First-principles data

formula, system, functional, ¹³C hyperfine tensor eigenvalue with the smallest absolute value [MHz], ¹³C hyperfine tensor eigenvalue with the second-largest absolute value [MHz], A(¹³C) principal value (largest in magnitude) [MHz], core contribution to A_iso(¹³C) [MHz]
4H-SiC, "(Mg(Si) + H(i)) complex, 4H polytype, charge +1, spin 1, on the quasi-cubic site of Si, about Cs symmetry, nucleus: C with 3 Si at 1.85 to 1.87 Å and 1 Mg at 2.13 Å, with the most spin, mean of 2 alike", DFT-HSE06, -1.49, -2.69, 59.7, -24.3